First-principles data

tetragonal germanium disulfide (P4₂/nmc) by MACE-MPA-0+D3(BJ) (machine-learned potential) -> elastic tensor component C44 2.01 GPa, isotropic Poisson ratio (VRH) 0.272
tetragonal AgCdSbS₄ (I-4) by DFT-LDA (remark: doubtful: it relaxed to a cell whose proportions differ from the given one's by over 8%) -> elastic tensor component C44 23.32 GPa, isotropic Poisson ratio (VRH) 0.332, polycrystalline longitudinal sound velocity 3.200 km/s, isotropic aggregate VS 1.605 km/s, Debye temperature ΘD from the average sound velocity 187.5 K
tetragonal MgCoSn (P4/nmm), using the MgCoGe cell parameters by PET-OMat-S (machine-learned potential) -> elastic tensor component C44 3.19 GPa, isotropic Poisson ratio (VRH) 0.408
Ti2Nb3Co5 (P4/mmm) by PET-OMat-S (machine-learned potential) -> elastic tensor component C44 69.07 GPa, isotropic Poisson ratio (VRH) 0.357, polycrystalline longitudinal sound velocity 5.652 km/s, isotropic aggregate VS 2.665 km/s, Debye temperature ΘD from the average sound velocity 372.9 K